Ga3NiCo (P2/m, monoclinic) | r²SCAN | electrons per atom (filled shells, Co 3d): 8.0 | band centre from the Fermi level (filled shells, Co 3d): -1.98 eV | electrons per atom (filled shells, Ni 3d): 8.9 | band centre from the Fermi level (filled shells, Ni 3d): -2.50 eV | electrons per atom (filled shells, Ga 4s): 1.1 | band centre from the Fermi level (filled shells, Ga 4s): -7.45 eV
Ba2AcSbO6 (C2/m) | r2SCAN + spin-orbit coupling | valence spin splitting: 0.00 meV | valence spin splitting coefficient α: 0.00 eV Å | conduction spin splitting: 0.00 meV | conduction spin splitting coefficient α: 0.00 eV Å